Calculations on La2InO2 (space group I4/mmm) (+0.8% biaxial strain in the (001) plane) with r2SCAN+SOC yield a strain energy E$_s$ of 1.546 meV atom⁻¹ and a half-trace of the in-plane stress tensor (compression negative) of 0.565 GPa.
With DFT-LDA, we obtain for C$_{14}$H$_{18}$Au$_2$Cl$_4$N$_2$ (space group #12) a calculated E$_g$ of 1.55 eV.
Calculations on Mg$_4$Au$_3$Al (space group #166) with SevenNet-l3i5 (machine-learned potential) yield an atomic volume of 18.3 A^3/atom.
With r2SCAN+rVV10, we obtain for HfRh3B (space group Pm-3m) a bulk modulus B$_0$ of 251 GPa.
Calculations on FePt$_3$Ni$_{12}$ (space group #123) (at 2 GPa) with r2SCAN meta-GGA yield a ΔV/V of -0.878 %.
With GW (G0W0@PBE), we obtain for BaCu$_2$S$_2$ (space group #139) (shear strain of +5.4% between the [001] and [100] directions) a calculated direct band gap of 0.822 eV. In experiments on unstrained BaCu2S2 (α, Pnma), the band gap is 2.3 eV.
With MACE-MPA-0+D3(BJ) (machine-learned potential), we obtain for CuGe2O5 (space group P-1) (remark: without LO-TO splitting) a highest optical phonon frequency at Γ of 759 cm-1.
With PET-MAD-S 1.6 (machine-learned potential), we obtain for GeAl$_2$S$_4$ (space group #12) a lowest optical-branch frequency at the BZ center (negative for an imaginary mode) of -68.11 cm-1.
With HSE06 hybrid DFT, we obtain for Cd$_2$Si (space group #225) an atomic volume of 22.2 A^3/atom.
With HSE06 hybrid DFT, we obtain for PdGe2 (space group Cmce) (on the lattice of CoGe2) a calculated E$_g$ of 0.00 eV.
Calculations on ZrPd$_2$In (space group #123) with v2-sregTM yield a density of states within about 0.2 eV of the Fermi energy of 0.597 states/eV per atom and an average electron speed at the Fermi level of 3.719 10⁵ m/s.
Calculations on a 2D slab of ZrSnTeS$_3$ with rev-vdW-DF2 (remark: doubtful) yield a workfunction of 5.90 eV.
With SCAN, we obtain for Sc$_3$CoPt$_2$ (space group #123) (-0.75% isotropic strain within the (001) plane) (remark: doubtful) a spin polarisation in the vicinity of the Fermi level of 29.11 % and a maximum local spin moment of 1.404 μB.
With HSE06+D3(BJ), we obtain for Ga$_7$AlTe$_8$ (space group #156) a calculated E$_g$ of 0.67 eV.
Calculations on CS$_2$ (carbon bisulfide) (space group #60) with HSE06+D3 yield an atomic volume of 30.3 A^3/atom.
With OFR2, we obtain for TaPt (space group #221) a ΔH$_f$ of -0.29 eV per atom.
With r2SCAN+D3(BJ)-ATM, we obtain for C$_{16}$H$_{16}$N$_2$S$_4$ (space group #2) (remark: doubtful) a m$_e$* of 4.19 m0.
With DFT (PBEsol), we obtain for KCdFBrCl (space group #6) (Pm-ordered, unlike-pair fraction 43%) an E − E(Pm order, 57% unlike pairs) of 1.176 meV atom⁻¹.
Calculations on NiTa$_2$O$_6$ (nickel tantalate) (space group #113) with PBE0 yield a calculated E$_g$ of 5.13 eV.
With HSE06+D3(BJ), we obtain for C3H6N8O6 (space group P-1) (at 1 GPa) a calculated direct band gap of 3.258 eV.
Calculations on InBP$_2$ (space group #156) with DFT (PBEsol) yield a calculated E$_g$ of 0.00 eV.
With PET-OMat-S (machine-learned potential), we obtain for Ti$_2$Pd$_2$GaSb (space group #40) a S-wave velocity of the polycrystalline material of 2.641 km s⁻¹ and a Debye temperature from elastic constants of 330.6 K.
Calculations on LaTaN$_2$O (space group #69) (uniaxial [100] strain of -1.5%) with HSE06 hybrid DFT (remark: doubtful) yield a m$_e$* of 0.29 m0.
Calculations on W$_4$Te$_7$Se (space group #8) with DFT-LDA (remark: doubtful: it includes the strain energy of another functional's geometry) yield a ΔH$_f$ of -0.15 eV per atom.
With DFT-LDA, we obtain for Pb4CaO5 (space group I4/m) (remark: doubtful: it includes the strain energy of another functional's geometry) a ΔH$_f$ of -1.62 eV per atom.
With rSCAN, we obtain for TiWCSi (space group R3m) (+2.4% biaxial strain in the (0001) plane, other dimensions held) a density of states within about 0.2 eV of the Fermi energy of 0.653 states/eV per atom and an average electron speed at the Fermi level of 3.635 10⁵ m/s.
Calculations on CsIO3 (space group R3m) (-2.4% biaxial strain in the (0001) plane) with BLYP yield a harmonic mean of the directional hole effective masses of 0.871 m0, a strain energy E$_s$ of 3.654 meV atom⁻¹ and a half-trace of the in-plane stress tensor (compression negative) of -1.120 GPa.
With rVV10, we obtain for C$_2$H$_9$N$_4$O$_4$P (space group #9) (at 2 GPa) (remark: doubtful) a harmonic mean of the directional hole effective masses of 4.231 m0.
With DFT (PBEsol), we obtain for tetragonal silver gallium disulfide a strong-absorption onset (α = 10 μm⁻¹) of 2.287 eV, a reflectivity at 589 nm of 27.34 %, a n at 589 nm of 3.150, an extinction coefficient at 589 nm of 0.343, a n at 193 nm of 2.376 and an extinction coefficient at 193 nm of 1.989. When it is measured, the refractive index is 2.4 (chalcopyrite, mid-infrared).
With PET-OMat-S (machine-learned potential), we obtain for Ru$_7$IrNi$_2$ (space group #156) (remark: without LO-TO splitting) a highest optical phonon frequency at Γ of 263 cm-1.
Calculations on CuGa$_2$S$_4$ (space group #164) (same cell size and shape as CrGa$_2$S$_4$) with rVV10+SOC yield a calculated E$_g$ of 0.00 eV.
Calculations on YMnFeSi2 (space group F222) (at 3 GPa) with DFT-LDA yield a density of states within about 0.4 eV of the Fermi energy of 0.855 states/eV per atom, a spin polarisation in the vicinity of the Fermi level of -29.90 % and a maximum local spin moment of 1.630 μB.